Simulation summary

## lacunar spinel V4GeSe8 [F-43m], (001) surface, 10.0 Å film
HISS results
maximum local spin moment: 2.073 μ_B

## (11-20)-oriented SrCoGe2 surface [R-3m], 8.0 Å film
r2SCAN results
remark: doubtful
maximum local spin moment: 1.627 μ_B

## RbCeS2 [R-3m]
HSE06 results
maximum local spin moment: 0.983 μ_B

## tetragonal SrTiO3, Ta on the Sr site (Ta_Sr), 1 in 8
HSE06 results
remark: doubtful: differences from other cells or methods may come from unequal k-meshes, smearings or other settings
maximum local spin moment: 0.280 μ_B